DFT results

Calculations on an O atom (bonded to 3 In and 1 Zn; 2.94 Å from the defect) at an O vacancy holding one H (charge +1; as H on metal; the missing O was bonded to 2 In, 1 Ga and 1 Zn; nearest metals Zn at 2.0 Å, In at 2.1 Å, Ga at 2.3 Å, In at 2.5 Å and Zn at 3.2 Å) in amorphous In-Ga-Zn-O (In:Ga:Zn = 3:1:2) with r2SCAN (remark: such values missed their lab check; a learned potential made the glass; the sign means little, as η is near 1) yield a ¹⁷O C_Q of 2.02 MHz and an EFG asymmetry parameter η of 0.93.
With r2SCAN with semicore states, we obtain for an O atom (bonded to 1 In, 1 Ga and 2 Zn at 1.86 to 2.23 Å) in amorphous In-Ga-Zn oxide (In:Ga:Zn = 1:1:4) (defect-free, quenched sample 3) (remark: such values missed their lab check; a learned potential made the glass) a ¹⁷O C_Q of 3.60 MHz.